compound, system, functional, remark, thermochemical threshold Eth(0 K) [eV]
gas-phase DI channel e⁻ + C₃H₆ → 2e⁻ + CH₃CCH₂⁺ + H, parent molecule: propene, r²SCAN-D4//ωB97X-D3(BJ), -, 11.84
gas-phase ion-pair formation e⁻ + AsHPh → AsH⁻ + Ph⁺ + e⁻, -, PBE0-D3(BJ)//ωB97X-D3(BJ), not checked against measurements, 10.30
the gas-phase ion-pair formation e⁻ + SnMe2(OH)2 → SnMe(OH)2⁺ + CH3⁻ + e⁻, -, B2GP-PLYP-D3(BJ)//ωB97X-D3(BJ), not checked against measurements, 10.08
gas-phase dissociative ionization e⁻ + Ru(CO)3(tBu-dad) → Ru(CO)2(tBu-dad)⁺ + CO + 2 e⁻, "tBu-dad: 1,4-di-tert-butyl-1,4-diazabutadiene", B2GP-PLYP-D3(BJ)//ωB97X-D3(BJ), not checked against measurements; spin-contaminated, 7.28
the gas-phase dissociative ionization e⁻ + GaCl2(NMe2) → GaCl(NMe2)⁺ + Cl + 2 e⁻, -, CCSD(T)//ωB97X-D3(BJ), not checked against measurements, 11.61
the gas-phase dissociative ionization e⁻ + SnMe(OH)3 → Sn(OH)3⁺ + CH3 + 2 e⁻, -, r²SCAN-D4//ωB97X-D3(BJ), not checked against measurements, 10.75
gas-phase DI channel e⁻ + N₂O → 2e⁻ + NO⁺ + N, parent molecule: nitrous oxide, CCSD(T)//ωB97X-D3(BJ), -, 14.00
gas-phase dissociative ionization e⁻ + In(NMe3) → In + NMe3⁺ + 2 e⁻, -, r²SCAN-D4//ωB97X-D3(BJ), not checked against measurements, 7.91